Computed values

G0W0 from r2SCAN gives tetragonal Hf5 Te4 (I4/m) a lifetime of electrons at 2 eV by G0W0 of 6.5 fs, an inelastic mean free path of electrons at 2 eV by G0W0 of 2.1 nm, an inelastic mean free path of electrons at 5 eV by G0W0 of 0.5 nm, a lifetime of holes at 2 eV by G0W0 of 4.3 fs and an inelastic mean free path of holes at 2 eV by G0W0 of 1.1 nm.
G0W0 from r2SCAN predicts that Po2Te (P-3m1) has a lifetime of electrons at 2 eV by G0W0 of 4.8 fs, an inelastic mean free path of electrons at 2 eV by G0W0 of 5.7 nm, an inelastic mean free path of electrons at 5 eV by G0W0 of 6.0 nm, a lifetime of holes at 2 eV by G0W0 of 6.1 fs and an inelastic mean free path of holes at 2 eV by G0W0 of 8.5 nm.
G0W0 from r2SCAN predicts that tetragonal I1 Po5 Te4 (I4/mmm) (start: r²SCAN) has a lifetime of electrons at 2 eV by G0W0 of 5.0 fs, an inelastic mean free path of electrons at 2 eV by G0W0 of 3.5 nm, a lifetime of holes at 2 eV by G0W0 of 5.9 fs, an inelastic mean free path of holes at 2 eV by G0W0 of 3.3 nm and an inelastic mean free path of electrons at 5 eV by G0W0 of 4.3 nm.
G0W0 from r2SCAN gives hexagonal C2 Ge1 V3 (P6₃/mmc) (start: r²SCAN) a lifetime of electrons at 2 eV by G0W0 of 2.6 fs, an inelastic mean free path of electrons at 2 eV by G0W0 of 0.5 nm, a lifetime of holes at 2 eV by G0W0 of 4.8 fs, an inelastic mean free path of holes at 2 eV by G0W0 of 2.2 nm and an inelastic mean free path of electrons at 5 eV by G0W0 of 0.4 nm.
G0W0 from r2SCAN predicts that orthorhombic Sb1 Sc2 Se1 (Pmmn) has a lifetime of electrons at 2 eV by G0W0 of 2.4 fs, an inelastic mean free path of electrons at 2 eV by G0W0 of 0.4 nm, an inelastic mean free path of electrons at 5 eV by G0W0 of 0.6 nm, a lifetime of holes at 2 eV by G0W0 of 8.8 fs and an inelastic mean free path of holes at 2 eV by G0W0 of 2.9 nm.
G0W0 from r2SCAN predicts that rock-salt ZrC (Fm-3m) has a lifetime of electrons at 2 eV by G0W0 of 14.4 fs, an inelastic mean free path of electrons at 2 eV by G0W0 of 13.9 nm, an inelastic mean free path of electrons at 5 eV by G0W0 of 2.3 nm, a lifetime of holes at 2 eV by G0W0 of 12.0 fs and an inelastic mean free path of holes at 2 eV by G0W0 of 5.2 nm.
G0W0 from r2SCAN predicts that trigonal Hg2 Te1 (P3̄m1) has a lifetime of electrons at 2 eV by G0W0 of 6.4 fs, an inelastic mean free path of electrons at 2 eV by G0W0 of 6.3 nm, an inelastic mean free path of electrons at 5 eV by G0W0 of 3.2 nm, a lifetime of holes at 2 eV by G0W0 of 3.2 fs and an inelastic mean free path of holes at 2 eV by G0W0 of 2.6 nm.
G0W0 from r2SCAN gives orthorhombic Ag1 In1 (Cmcm) a lifetime of electrons at 2 eV by G0W0 of 17.1 fs, an inelastic mean free path of electrons at 2 eV by G0W0 of 20.8 nm, an inelastic mean free path of electrons at 5 eV by G0W0 of 4.2 nm, a lifetime of holes at 2 eV by G0W0 of 11.6 fs and an inelastic mean free path of holes at 2 eV by G0W0 of 12.8 nm.
G0W0 from r2SCAN predicts that cubic Ge1 Tc1 (P2₁3) has a lifetime of electrons at 2 eV by G0W0 of 5.1 fs, an inelastic mean free path of electrons at 2 eV by G0W0 of 1.3 nm, an inelastic mean free path of electrons at 5 eV by G0W0 of 0.8 nm, a lifetime of holes at 2 eV by G0W0 of 3.9 fs and an inelastic mean free path of holes at 2 eV by G0W0 of 1.0 nm.
G0W0 from r2SCAN predicts that tetragonal Mo2 O1 (I4₁/amd) has a lifetime of electrons at 2 eV by G0W0 of 3.9 fs, an inelastic mean free path of electrons at 2 eV by G0W0 of 1.1 nm, an inelastic mean free path of electrons at 5 eV by G0W0 of 0.6 nm, a lifetime of holes at 2 eV by G0W0 of 5.0 fs and an inelastic mean free path of holes at 2 eV by G0W0 of 2.1 nm.
G0W0 from r2SCAN gives Bi2SbTe4 (R-3m) (start: r²SCAN) a lifetime of electrons at 2 eV by G0W0 of 5.3 fs, an inelastic mean free path of electrons at 2 eV by G0W0 of 3.3 nm, a lifetime of holes at 2 eV by G0W0 of 12.5 fs, an inelastic mean free path of holes at 2 eV by G0W0 of 7.9 nm and an inelastic mean free path of electrons at 5 eV by G0W0 of 2.4 nm.
G0W0 from r2SCAN predicts that cubic Ir2 Si1 (Fm3̄m) has a lifetime of electrons at 2 eV by G0W0 of 7.3 fs, an inelastic mean free path of electrons at 2 eV by G0W0 of 7.2 nm, an inelastic mean free path of electrons at 5 eV by G0W0 of 2.7 nm, a lifetime of holes at 2 eV by G0W0 of 2.6 fs and an inelastic mean free path of holes at 2 eV by G0W0 of 1.0 nm.
G0W0 from r2SCAN gives trigonal Li1 S7 Zr4 (P3̄m1) (start: r²SCAN) a lifetime of electrons at 2 eV by G0W0 of 1.9 fs, an inelastic mean free path of electrons at 2 eV by G0W0 of 0.6 nm and an inelastic mean free path of electrons at 5 eV by G0W0 of 0.6 nm.
G0W0 from r2SCAN gives cubic Bi3 Sn1 (Im3̄m) a lifetime of electrons at 2 eV by G0W0 of 9.1 fs, an inelastic mean free path of electrons at 2 eV by G0W0 of 15.1 nm, an inelastic mean free path of electrons at 5 eV by G0W0 of 2.9 nm, a lifetime of holes at 2 eV by G0W0 of 6.5 fs and an inelastic mean free path of holes at 2 eV by G0W0 of 7.0 nm.
G0W0 from r2SCAN predicts that cubic In3 Sn1 (Pm3̄m) has a lifetime of electrons at 2 eV by G0W0 of 10.8 fs, an inelastic mean free path of electrons at 2 eV by G0W0 of 15.9 nm, an inelastic mean free path of electrons at 5 eV by G0W0 of 3.0 nm, a lifetime of holes at 2 eV by G0W0 of 11.7 fs and an inelastic mean free path of holes at 2 eV by G0W0 of 14.6 nm.
G0W0 from r2SCAN gives rhombohedral Al1 Bi1 Se2 (R3̄m) a lifetime of electrons at 2 eV by G0W0 of 10.7 fs, an inelastic mean free path of electrons at 2 eV by G0W0 of 6.4 nm, an inelastic mean free path of electrons at 5 eV by G0W0 of 4.2 nm, a lifetime of holes at 2 eV by G0W0 of 15.7 fs and an inelastic mean free path of holes at 2 eV by G0W0 of 9.3 nm.
G0W0 from r2SCAN gives cubic Ag2 Mg1 Sn1 (Fm3̄m) a lifetime of electrons at 2 eV by G0W0 of 11.3 fs, an inelastic mean free path of electrons at 2 eV by G0W0 of 12.9 nm, an inelastic mean free path of electrons at 5 eV by G0W0 of 3.6 nm, a lifetime of holes at 2 eV by G0W0 of 12.7 fs and an inelastic mean free path of holes at 2 eV by G0W0 of 14.6 nm.
G0W0 from r2SCAN predicts that hexagonal AlB₂ (aluminum diboride) (P6/mmm) has a lifetime of electrons at 2 eV by G0W0 of 18.2 fs, an inelastic mean free path of electrons at 2 eV by G0W0 of 24.7 nm, an inelastic mean free path of electrons at 5 eV by G0W0 of 4.6 nm, a lifetime of holes at 2 eV by G0W0 of 25.7 fs and an inelastic mean free path of holes at 2 eV by G0W0 of 30.1 nm.
G0W0 from r2SCAN gives MgZnIn2 (P4/mmm) a lifetime of electrons at 2 eV by G0W0 of 12.9 fs, an inelastic mean free path of electrons at 2 eV by G0W0 of 18.7 nm, an inelastic mean free path of electrons at 5 eV by G0W0 of 4.2 nm, a lifetime of holes at 2 eV by G0W0 of 10.1 fs and an inelastic mean free path of holes at 2 eV by G0W0 of 14.4 nm.
G0W0 from r2SCAN predicts that tetragonal Ba3 Ca4 Cs1 (P4/mmm) (start: r²SCAN) has a lifetime of electrons at 2 eV by G0W0 of 2.2 fs, an inelastic mean free path of electrons at 2 eV by G0W0 of 0.5 nm, a lifetime of holes at 2 eV by G0W0 of 1.2 fs, an inelastic mean free path of holes at 2 eV by G0W0 of 0.7 nm and an inelastic mean free path of electrons at 5 eV by G0W0 of 0.2 nm.
G0W0 from r2SCAN gives fluorite-type nickel disilicide a lifetime of electrons at 2 eV by G0W0 of 10.6 fs, an inelastic mean free path of electrons at 2 eV by G0W0 of 8.9 nm, an inelastic mean free path of electrons at 5 eV by G0W0 of 4.1 nm, a lifetime of holes at 2 eV by G0W0 of 13.1 fs and an inelastic mean free path of holes at 2 eV by G0W0 of 9.0 nm.
G0W0 from r2SCAN gives rhombohedral C2 Hf1 W1 (R3̄m) a lifetime of electrons at 2 eV by G0W0 of 5.7 fs, an inelastic mean free path of electrons at 2 eV by G0W0 of 2.1 nm, an inelastic mean free path of electrons at 5 eV by G0W0 of 1.7 nm, a lifetime of holes at 2 eV by G0W0 of 10.4 fs and an inelastic mean free path of holes at 2 eV by G0W0 of 7.0 nm.
G0W0 from r2SCAN predicts that hexagonal B6 Y2 Zr1 (P6/mmm) has a lifetime of electrons at 2 eV by G0W0 of 8.3 fs, an inelastic mean free path of electrons at 2 eV by G0W0 of 6.5 nm, an inelastic mean free path of electrons at 5 eV by G0W0 of 1.7 nm, a lifetime of holes at 2 eV by G0W0 of 6.6 fs and an inelastic mean free path of holes at 2 eV by G0W0 of 2.5 nm.
G0W0 from r2SCAN gives tetragonal Cu2 In3 Sn1 (P4̄m2) (start: r²SCAN) a lifetime of electrons at 2 eV by G0W0 of 15.3 fs, an inelastic mean free path of electrons at 2 eV by G0W0 of 18.2 nm, a lifetime of holes at 2 eV by G0W0 of 11.2 fs, an inelastic mean free path of holes at 2 eV by G0W0 of 9.9 nm and an inelastic mean free path of electrons at 5 eV by G0W0 of 4.2 nm.
G0W0 from r2SCAN predicts that SiB2 (P6/mmm) has a lifetime of electrons at 2 eV by G0W0 of 22.3 fs, an inelastic mean free path of electrons at 2 eV by G0W0 of 25.0 nm, an inelastic mean free path of electrons at 5 eV by G0W0 of 4.5 nm, a lifetime of holes at 2 eV by G0W0 of 18.3 fs and an inelastic mean free path of holes at 2 eV by G0W0 of 27.0 nm.
G0W0 from r2SCAN gives tetragonal HfB₄ (hafnium tetraboride) (P4/mbm) (start: r²SCAN) a lifetime of electrons at 2 eV by G0W0 of 8.9 fs, an inelastic mean free path of electrons at 2 eV by G0W0 of 3.3 nm, a lifetime of holes at 2 eV by G0W0 of 10.8 fs, an inelastic mean free path of holes at 2 eV by G0W0 of 7.4 nm and an inelastic mean free path of electrons at 5 eV by G0W0 of 0.7 nm.
G0W0 from r2SCAN predicts that AlSn2Ge2 (I-4) (start: r²SCAN) has a lifetime of electrons at 2 eV by G0W0 of 25.8 fs, an inelastic mean free path of electrons at 2 eV by G0W0 of 14.0 nm, a lifetime of holes at 2 eV by G0W0 of 2.8 fs, an inelastic mean free path of holes at 2 eV by G0W0 of 1.3 nm and an inelastic mean free path of electrons at 5 eV by G0W0 of 1.5 nm.
G0W0 from r2SCAN predicts that rhombohedral ScCl (scandium monochloride) (R3̄m) has a lifetime of electrons at 2 eV by G0W0 of 1.8 fs, an inelastic mean free path of electrons at 2 eV by G0W0 of 0.5 nm, an inelastic mean free path of electrons at 5 eV by G0W0 of 0.3 nm, a lifetime of holes at 2 eV by G0W0 of 1.4 fs and an inelastic mean free path of holes at 2 eV by G0W0 of 0.4 nm.
G0W0 from r2SCAN gives tetragonal Au4 Cd3 Zn1 (P4/mmm) a lifetime of electrons at 2 eV by G0W0 of 19.3 fs, an inelastic mean free path of electrons at 2 eV by G0W0 of 25.7 nm, an inelastic mean free path of electrons at 5 eV by G0W0 of 5.1 nm, a lifetime of holes at 2 eV by G0W0 of 15.0 fs and an inelastic mean free path of holes at 2 eV by G0W0 of 18.2 nm.
G0W0 from r2SCAN gives tetragonal Cu1 Hf1 (P4/nmm) a lifetime of electrons at 2 eV by G0W0 of 9.6 fs, an inelastic mean free path of electrons at 2 eV by G0W0 of 3.0 nm, an inelastic mean free path of electrons at 5 eV by G0W0 of 0.7 nm, a lifetime of holes at 2 eV by G0W0 of 6.3 fs and an inelastic mean free path of holes at 2 eV by G0W0 of 1.8 nm.
G0W0 from r2SCAN gives tetragonal Cu3 Zn1 (I4/mmm) a lifetime of electrons at 2 eV by G0W0 of 11.4 fs, an inelastic mean free path of electrons at 2 eV by G0W0 of 16.0 nm, an inelastic mean free path of electrons at 5 eV by G0W0 of 4.3 nm, a lifetime of holes at 2 eV by G0W0 of 25.7 fs and an inelastic mean free path of holes at 2 eV by G0W0 of 5.1 nm.
G0W0 from r2SCAN gives cubic Ni1 O1 Pd2 Ti3 (Fd3̄m) (start: r²SCAN) a lifetime of electrons at 2 eV by G0W0 of 2.6 fs, an inelastic mean free path of electrons at 2 eV by G0W0 of 0.2 nm, a lifetime of holes at 2 eV by G0W0 of 3.3 fs, an inelastic mean free path of holes at 2 eV by G0W0 of 0.3 nm and an inelastic mean free path of electrons at 5 eV by G0W0 of 0.3 nm.